Q: What does LDA give for Ta2WS6 (Cm) (remark: doubtful: it includes the strain energy of another functional's geometry)?
A: The E_form is -1.2 eV per atom.